Calculations on In4Bi3Sb (space group P-43m) with HSE06 hybrid DFT (remark: doubtful: it includes the strain energy of another functional's geometry) yield an energy of mixing from InSb and InBi in the F-43m structure of 4.031 meV/atom. With HSE06 hybrid DFT, we obtain for In2BiSb (space group P-4m2) (remark: doubtful: it includes the strain energy of another functional's geometry) an energy of mixing from InSb and InBi in the F-43m structure of 5.707 meV/atom. Calculations on In4BiSb3 (space group P-43m) with SCAN (remark: doubtful: it includes the strain energy of another functional's geometry) yield an energy of mixing from InSb and InBi in the F-43m structure of 4.163 meV/atom.